Simulation summary

compound & space group & case & functional & remark & result \\
\hline
monoclinic HfO$_{2}$ & P2$_{1}$/c, no. 14 & hydrogen–scandium complex ($\mathrm{H_{i}}$–$\mathrm{Sc_{Hf}}$), in its lowest form at each charge & HSE06 & the supercell may bias an open shell's anisotropy; not checked against measurements & dΔE_f/dε for (001) in-plane biaxial strain (positive in tension), q = +1, ε$_{F}$ = 0 at the VBM -61 meV/%; strain coefficient of the formation energy for uniaxial stress along [100], tension positive, charge state q = +1, E$_{F}$ = VBM -17 meV/% \\
hexagonal La2O3 & P-3m1 & Hf on La's site next to a vacancy of O, in its lowest form at each charge & DD-r2SCAN & the supercell may bias an open shell's anisotropy; not checked against measurements & dΔE_f/dε for (001) in-plane biaxial strain (positive in tension), q = +2, ε$_{F}$ = 0 at the VBM 252 meV/%; lowest slope of formation energy vs. tensile strain among defect orientations, uniaxial stress along [100], charge +2, Fermi level at the valence band maximum 48 meV/%; maximum strain derivative of the defect formation energy over orientations, uniaxial tension along [100], charge state +2, Fermi level at the VBM 50 meV/% \\
corundum (Al$_{2}$O$_{3}$) & - & vacancy–carbon complex ($\mathrm{V_{Al}}$–$\mathrm{C_{Al}}$), in its lowest form at each charge & HSEsol & the supercell may bias an open shell's anisotropy; not checked against measurements & dΔE_f/dε for (001) in-plane biaxial strain (positive in tension), q = -1, ε$_{F}$ = 0 at the VBM -43 meV/%; lowest slope of formation energy vs. tensile strain among defect orientations, uniaxial stress along [100], charge -1, Fermi level at the valence band maximum -41 meV/%; maximum strain derivative of the defect formation energy over orientations, uniaxial tension along [100], charge state -1, Fermi level at the VBM 16 meV/% \\
tetragonal rutile SnO$_{2}$ & - & tantalum–aluminum complex ($\mathrm{Ta_{Sn}}$–$\mathrm{Al_{Sn}}$), in its lowest form at each charge & DD-r2SCAN & the supercell may bias an open shell's anisotropy; not checked against measurements & dΔE_f/dε for (001) in-plane biaxial strain (positive in tension), q = +1, ε$_{F}$ = 0 at the VBM 93 meV/%; strain coefficient of the formation energy for uniaxial stress along [100], tension positive, charge state q = +1, E$_{F}$ = VBM 18 meV/% \\
α-quartz SiO2 & P3221 & P on Si's site next to Sn on Si's site, in its lowest form at each charge & r2SCAN & the supercell may bias an open shell's anisotropy; not checked against measurements & biaxial strain coefficient of the formation energy, (001) plane, tensile strain positive, charge state q = 0 -39 meV/%; strain derivative of the defect formation energy for uniaxial stress along [100] (tensile strain positive), charge state 0, minimum over defect orientations -45 meV/%; strain sensitivity of the defect formation energy under [100] uniaxial tensile stress, signed maximum over orientations (q = 0) 19 meV/% \\
rutile GeO2 & P42/mnm & Cd on Ge's site, in its lowest form at each charge & r2SCAN & the supercell may bias an open shell's anisotropy; not checked against measurements & dΔE_f/dε for (001) in-plane biaxial strain (positive in tension), q = -1, ε$_{F}$ = 0 at the VBM -263 meV/%; strain coefficient of the formation energy for uniaxial stress along [100], tension positive, charge state q = -1, E$_{F}$ = VBM -70 meV/% \\
baddeleyite (ZrO$_{2}$) & - & scandium–chlorine complex ($\mathrm{Sc_{Zr}}$–$\mathrm{Cl_{O}}$), in its lowest form at each charge & DD-r2SCAN & the supercell may bias an open shell's anisotropy; unreliable, as a carrier is only weakly bound; not checked against measurements & dΔE_f/dε for (001) in-plane biaxial strain (positive in tension), q = -1, ε$_{F}$ = 0 at the VBM -223 meV/%; strain coefficient of the formation energy for uniaxial stress along [100], tension positive, charge state q = -1, E$_{F}$ = VBM -67 meV/% \\
HfZrO$_{4}$ & Pc, no. 7 & tungsten–nitrogen complex ($\mathrm{W_{Hf}}$–$\mathrm{N_{O}}$), an ordered alloy, in its lowest form at each charge & HSE06 & the supercell may bias an open shell's anisotropy; not checked against measurements & dΔE_f/dε for (001) in-plane biaxial strain (positive in tension), q = -1, ε$_{F}$ = 0 at the VBM 16 meV/%; strain coefficient of the formation energy for uniaxial stress along [100], tension positive, charge state q = -1, E$_{F}$ = VBM 35 meV/% \\